When the (11-20) surface of IrRh2Pt (R-3m) (8.1 Å film) is calculated with HSE06 (remark: doubtful: it includes the strain energy of another functional's geometry), the γ_surf is 2.6 J/m^2. When the (010) surface of InAl2N3 (Imm2) (14.6 Å film) is calculated with PBEsol, the γ_surf is 2.3 J/m^2. We ran MS0 on Fr2Pd3Te4(1 1 0) (Fmmm, #69) (thickness t = 11.9 Å) (remark: doubtful: it includes the strain energy of another functional's geometry) and found that its γ_surf is 0.6 J/m^2. When Tl3SeF(1 0 0) (P21/m, #11) (thickness t = 15.2 Å) is calculated with HSE06 (remark: doubtful: it includes the strain energy of another functional's geometry), the γ_surf is 0.1 J/m^2. We ran MACE-MPA-0 (machine-learned potential) on L12-ordered AgCu3(1 1 1) (thickness t = 6.4 Å) and found that its γ_surf is 1.0 J/m^2. We ran PBEsol on the (110) surface of TaNb2Al (P4/mmm) (4.8 Å film) and found that its γ_surf is 2.3 J/m^2. We ran HSE06 on the (10-10) surface of La2Zn3Al6 (P-62m) (6.7 Å film) (remark: doubtful: it includes the strain energy of another functional's geometry) and found that its γ_surf is 1.3 J/m^2. We ran vdW-DF3-opt2 on Zr2Pt2AlBi(1 1 0) (I-42d, #122) (thickness t = 6.7 Å) (remark: doubtful: it includes the strain energy of another functional's geometry) and found that its γ_surf is 1.8 J/m^2. When TaCo4Ga3(1 0 0) (I4/mmm, #139) (thickness t = 8.2 Å) is calculated with PET-OMat-S (machine-learned potential), the γ_surf is 1.6 J/m^2. We ran r²SCAN on La3Ni(1 0 0) (Pnma, #62) (thickness t = 10.5 Å) and found that its γ_surf is 0.9 J/m^2. We ran PBEsol on K5AuCl4(0 1 0) (C2/m, #12) (thickness t = 8.9 Å) and found that its γ_surf is 0.3 J/m^2. We ran MACE-MPA-0 (machine-learned potential) on the (110) surface of Ca8Ga2Si (C2/m) (9.9 Å film) and found that its γ_surf is 0.6 J/m^2. When YScPd4Sn2(11-20) (R-3m, #166) (thickness t = 6.9 Å) is calculated with r2SCAN+SOC (remark: doubtful: it includes the strain energy of another functional's geometry), the γ_surf is 1.2 J/m^2. We ran r²SCAN on the (100) surface of Sc5Co (C2/m) (20.3 Å film) and found that its γ_surf is 1.2 J/m^2. We ran r²SCAN on ordered CrTa0.5Nb0.5C2(11-20) (R-3m, #166) (thickness t = 6.1 Å) and found that its γ_surf is 3.3 J/m^2. We ran PET-MAD-S 1.6 (machine-learned potential) on YZr5Zn6(0 0 1) (Immm, #71) (thickness t = 7.1 Å) and found that its γ_surf is 1.8 J/m^2. When the (101) surface of U2N2Te (I4/mmm) (7.3 Å film) is calculated with SevenNet-l3i5 (machine-learned potential), the γ_surf is 1.0 J/m^2. When Mg3Ir2Ag(1 1 0) (P4/mmm, #123) (thickness t = 6.7 Å) is calculated with PET-OMat-S (machine-learned potential), the γ_surf is 1.4 J/m^2. We ran r²SCAN on LaBiO4(0 0 1) (C2/c, #15) (thickness t = 10.3 Å) and found that its γ_surf is 1.0 J/m^2. We ran PBEsol on the (110) surface of Mg3La4Ge (P4/mmm) (5.6 Å film) and found that its γ_surf is 0.9 J/m^2. When the (100) surface of CaCo2Sn2 (I4/mmm) (4.2 Å film) is calculated with vdW-DF-cx+SOC (remark: doubtful: it includes the strain energy of another functional's geometry), the γ_surf is 1.2 J/m^2. We ran optB88-vdW on eta-AuSn4(0 0 1) (Ccce, #68) (thickness t = 6.5 Å) (remark: doubtful: it includes the strain energy of another functional's geometry) and found that its γ_surf is 0.5 J/m^2. When ScCuIn(11-20) (P63/mmc, #194) (thickness t = 9.0 Å) is calculated with PBEsol, the γ_surf is 1.5 J/m^2. We ran r²SCAN on TiPdSi(1 1 0) (Pnma, #62) (thickness t = 4.8 Å) and found that its γ_surf is 2.1 J/m^2.